When Mg4HfSnSi2N8 (space group P1) is calculated with PBE, the average volume per atom is 12.4 Å³ per atom.
When HfGe$_2$SiO$_8$ (space group Cmmm) (+1.2% uniaxial strain along [010]) is calculated with PBEsol, the average volume per atom is 9.8 Å³ per atom.